Computed values

Within LAK on r2SCAN geometries, monoclinic β-Ga₂O₃ (C2/m) with 4.17% of the Ga atoms replaced by V (1.6×10²¹ cm⁻³) (r2SCAN cell dimensions of the dopant-free crystal, periodic neutral dopants on 6-coordinate sites with O ligands, local point group m, spin-orbit effects excluded) (remark: not checked against measurements) is found to have a V-projected weight of the conduction-band edge of 1.5 % and a CB edge exchange splitting (minority spin minus majority spin) of 0.015 eV.